First-principles data

| crystal | space group | case | method | remark | result |
|---|---|---|---|---|---|
| one Au atom on a free-standing graphene monolayer with a divacancy and 4 substitutional O at its rim | - | - | RPBE on r2SCAN+rVV10 geometries | the same calculation in r2SCAN+rVV10 missed its lab check | E_ads at the most favorable site, referenced to the isolated atom, positive for binding 0.46 eV; penetration transition-state energy vs. free atom 1.63 eV; lowest-energy-site energy with respect to an adatom on the pristine monolayer -0.67 eV; ΔETS for passing through the sheet (ref. adatom on pristine sheet) 1.42 eV |
| Ru | P63/mmc | O-O pair (interstitial O), 96-site supercell, 1.95 Å apart, sharing 3 host neighbours, each O beside 4 Ru | PBEsol on rescaled r2SCAN geometries | not checked against measurements; the interaction reaches far, so further shells and periodic images may matter | binding energy Eb (positive values indicate an attractive interaction) -2.228 eV |
| isolated Bi atom on free-standing monolayer 1H-MoS2 containing a tilt grain boundary of misorientation angle 21.8° made of 5- and 7-membered rings with S-S homoelemental bonds | - | - | HSE06+rVV10 on r2SCAN+rVV10 geometries | the same calculation in r2SCAN+rVV10 missed its lab check | E_ads at the most favorable site, referenced to the isolated atom, positive for binding 1.10 eV; penetration transition-state energy vs. free atom 0.96 eV; lowest-energy-site energy with respect to an adatom on the pristine monolayer -0.73 eV; ΔETS for passing through the sheet (ref. adatom on pristine sheet) 1.33 eV |
| one calcium atom on an unsupported 1H-NbS2 monolayer with a pair of sulfur vacancies stacked directly above one another in the two faces | - | - | r2SCAN+rVV10 on rev-vdW-DF2 geometries | this method missed its lab check; noisy, as this method makes the sheet falsely magnetic; a lower state that displaces an atom of the sheet isn't counted | E_ads at the most favorable site, referenced to the isolated atom, positive for binding 4.96 eV; lowest-energy-site energy with respect to an adatom on the pristine monolayer 0.37 eV |
| single Sn atom on free-standing ML 1T-HfS2 with a top-bottom S vacancy pair at the shortest possible separation | - | - | r2SCAN+rVV10 | this method missed its lab check; may not be converged | E_ads at the most favorable site, referenced to the isolated atom, positive for binding 3.25 eV; penetration transition-state energy vs. free atom -2.31 eV; energy at the most stable site relative to bulk Sn 0.14 eV; formation energy of the pass-through transition state, referenced to bulk Sn 1.08 eV; lowest-energy-site energy with respect to an adatom on the pristine monolayer -1.31 eV; ΔETS for passing through the sheet (ref. adatom on pristine sheet) -0.37 eV |
| one Ru atom on a perfect, vacancy-free 1T-HfS2 ML sheet (freestanding) | - | - | rev-vdW-DF2 on r2SCAN+rVV10 geometries | the same calculation in r2SCAN+rVV10 missed its lab check | E_ads at the most favorable site, referenced to the isolated atom, positive for binding 4.96 eV; penetration transition-state energy vs. free atom -2.82 eV |
| one Sr atom on suspended single-layer 1H-TaS2 containing one Ta vacancy | - | - | r2SCAN+rVV10 on rev-vdW-DF2 geometries | this method missed its lab check; noisy, as this method makes the sheet falsely magnetic | E_ads at the most favorable site, referenced to the isolated atom, positive for binding 5.94 eV; lowest-energy-site energy with respect to an adatom on the pristine monolayer -0.94 eV |
| one Sr atom on free-standing graphene with a Stone-Wales defect | - | - | HSE06+rVV10 on r2SCAN+rVV10 geometries | the same calculation in r2SCAN+rVV10 missed its lab check | E_ads at the most favorable site, referenced to the isolated atom, positive for binding 2.22 eV; penetration transition-state energy vs. free atom 8.78 eV; lowest-energy-site energy with respect to an adatom on the pristine monolayer -1.21 eV; ΔETS for passing through the sheet (ref. adatom on pristine sheet) 9.80 eV |
| cubic Cu (copper) | Fm-3m | pair of substitutional aluminum (replacing copper) and interstitial oxygen atoms, 108-site supercell | RPBE on rescaled r2SCAN geometries | not checked against measurements | binding energy of the lowest-energy configuration found (positive = attractive) 0.693 eV |
| one Pt atom on free-standing monolayer h-BN with a four-atom hole (one B and its three neighbours) | - | - | rev-vdW-DF2 on r2SCAN+rVV10 geometries | the same calculation in r2SCAN+rVV10 missed its lab check | E_ads at the most favorable site, referenced to the isolated atom, positive for binding 5.96 eV; lowest-energy-site energy with respect to an adatom on the pristine monolayer -4.18 eV |
| one Ga atom on free-standing monolayer 1H-MoS2 with two neighbouring S vacancies in the upper face | - | - | HSE06+rVV10 on r2SCAN+rVV10 geometries | the same calculation in r2SCAN+rVV10 missed its lab check | E_ads at the most favorable site, referenced to the isolated atom, positive for binding 2.78 eV; penetration transition-state energy vs. free atom 0.55 eV; lowest-energy-site energy with respect to an adatom on the pristine monolayer -1.27 eV; ΔETS for passing through the sheet (ref. adatom on pristine sheet) 2.06 eV |
| single Ni adatom on free-standing monolayer h-BN with one B monovacancy under 6% biaxial tensile strain | - | - | RPBE on r2SCAN+rVV10 geometries | the same calculation in r2SCAN+rVV10 missed its lab check | E_ads at the most favorable site, referenced to the isolated atom, positive for binding 7.33 eV; lowest-energy-site energy with respect to an adatom on the pristine monolayer -6.45 eV |